DFT results

r²SCAN predicts that D023 Pd3In (+1% uniaxial strain along [001]) has a mean ε_trans of -0.433 %. r²SCAN predicts that Ag2ZnPbTe4 (I-42m) has a formation energy from the elements of -0.22 eV/atom. r2SCAN+SOC gives HgBeZn2S4 (R3m) (remark: doubtful: it includes the strain energy of another functional's geometry) a formation energy from the elements of -0.80 eV/atom. LDA gives PbCl4 (I-42m) a formation energy from the elements of -0.81 eV/atom.